W3MoTe2Se4S2 (P3m1)
functional: r2SCAN+rVV10
mean Bader basin volume (W): 14.5 Å³
mean Bader basin volume (Mo): 13.9 Å³
mean Bader basin volume (Te): 27.2 Å³
mean Bader basin volume (Se): 24.2 Å³
mean Bader basin volume (S): 22.4 Å³

RbNpO2(NO3)3 (R-3c)
functional: r2SCAN+U
mean Bader basin volume (Rb): 26.4 Å³
mean Bader basin volume (Np): 14.5 Å³
mean Bader basin volume (N): 6.1 Å³
mean Bader basin volume (O): 16.0 Å³

Sn4ZnPd3Ca2 (P-4m2)
functional: r²SCAN
mean Bader basin volume (Ca): 15.3 Å³
mean Bader basin volume (Pd): 24.7 Å³
mean Bader basin volume (Zn): 18.0 Å³
mean Bader basin volume (Sn): 25.1 Å³

AcRbSeS (R3m)
functional: r2SCAN+rVV10
mean Bader basin volume (Rb): 29.5 Å³
mean Bader basin volume (Ac): 25.5 Å³
mean Bader basin volume (Se): 42.0 Å³
mean Bader basin volume (S): 39.1 Å³

ZnCaF4 (Cmc2_1)
functional: r²SCAN
mean Bader basin volume (Ca): 12.3 Å³
mean Bader basin volume (Zn): 8.7 Å³
mean Bader basin volume (F): 13.9 Å³

Ti3HfP4 (P3m1)
functional: r²SCAN
mean Bader basin volume (Hf): 12.9 Å³
mean Bader basin volume (Ti): 9.7 Å³
mean Bader basin volume (P): 21.7 Å³

IrRhTiSc (F-43m)
functional: r²SCAN
mean Bader basin volume (Sc): 9.3 Å³
mean Bader basin volume (Ti): 9.7 Å³
mean Bader basin volume (Rh): 19.9 Å³
mean Bader basin volume (Ir): 23.8 Å³

Au2PdCa8 (C2/m)
functional: r²SCAN
mean Bader basin volume (Ca): 22.1 Å³
mean Bader basin volume (Pd): 66.9 Å³
mean Bader basin volume (Au): 67.3 Å³

LiCeCl5 (C2/c)
functional: r2SCAN+rVV10
mean Bader basin volume (Li): 3.7 Å³
mean Bader basin volume (Ce): 17.7 Å³
mean Bader basin volume (Cl): 35.3 Å³

Cu5MnSc6 (Immm)
functional: r²SCAN
mean Bader basin volume (Sc): 11.8 Å³
mean Bader basin volume (Mn): 22.6 Å³
mean Bader basin volume (Cu): 23.0 Å³

CaLaCu2O5 (P4/mmm)
functional: r²SCAN
mean Bader basin volume (Ca): 10.9 Å³
mean Bader basin volume (La): 17.5 Å³
mean Bader basin volume (Cu): 8.9 Å³
mean Bader basin volume (O): 11.4 Å³

IrRh6Fe2 (C2/m)
functional: r²SCAN
mean Bader basin volume (Fe): 10.2 Å³
mean Bader basin volume (Rh): 14.4 Å³
mean Bader basin volume (Ir): 15.1 Å³

HgRb2Cs2Sb2 (R-3m)
functional: r2SCAN+rVV10
mean Bader basin volume (Cs): 45.4 Å³
mean Bader basin volume (Rb): 35.9 Å³
mean Bader basin volume (Hg): 46.0 Å³
mean Bader basin volume (Sb): 64.0 Å³

Rh5Fe2V (Pbam)
functional: r²SCAN
mean Bader basin volume (V): 8.8 Å³
mean Bader basin volume (Fe): 10.2 Å³
mean Bader basin volume (Rh): 15.9 Å³

EuGa2Se2S2 (Cccm)
functional: r2SCAN+rVV10
mean Bader basin volume (Eu): 21.0 Å³
mean Bader basin volume (Ga): 12.8 Å³
mean Bader basin volume (Se): 32.0 Å³
mean Bader basin volume (S): 29.1 Å³

Al3ZnZr3Ge2 (P-62m)
functional: r²SCAN
mean Bader basin volume (Zr): 15.7 Å³
mean Bader basin volume (Zn): 21.9 Å³
mean Bader basin volume (Al): 11.6 Å³
mean Bader basin volume (Ge): 26.2 Å³

Cu4Mg5 (C2/m)
functional: r²SCAN
mean Bader basin volume (Mg): 6.6 Å³
mean Bader basin volume (Cu): 27.8 Å³

Sr2ZnNi2P4O16 (P1)
functional: r2SCAN+U
mean Bader basin volume (Sr): 16.9 Å³
mean Bader basin volume (Zn): 10.1 Å³
mean Bader basin volume (Ni): 8.4 Å³
mean Bader basin volume (P): 2.8 Å³
mean Bader basin volume (O): 14.4 Å³

Al2Y2Ge (Cmcm)
functional: r²SCAN
mean Bader basin volume (Y): 17.5 Å³
mean Bader basin volume (Al): 20.3 Å³
mean Bader basin volume (Ge): 33.8 Å³

NiCu2PSe4 (P1)
functional: r²SCAN
mean Bader basin volume (Cu): 14.8 Å³
mean Bader basin volume (Ni): 14.3 Å³
mean Bader basin volume (P): 17.0 Å³
mean Bader basin volume (Se): 25.2 Å³

tripotassium hexafluorocuprate (P2_1/c)
functional: r²SCAN
mean Bader basin volume (K): 19.3 Å³
mean Bader basin volume (Cu): 7.0 Å³
mean Bader basin volume (F): 15.8 Å³

CrRbP2O7 (P2_1/c)
functional: r2SCAN+U
mean Bader basin volume (Rb): 25.1 Å³
mean Bader basin volume (Cr): 7.7 Å³
mean Bader basin volume (P): 2.8 Å³
mean Bader basin volume (O): 15.2 Å³

Ag3La (P6_3/mmc)
functional: r²SCAN
mean Bader basin volume (La): 23.2 Å³
mean Bader basin volume (Ag): 23.2 Å³

URbS3 (Pm-3m)
functional: r2SCAN+rVV10
mean Bader basin volume (Rb): 27.7 Å³
mean Bader basin volume (U): 18.2 Å³
mean Bader basin volume (S): 31.2 Å³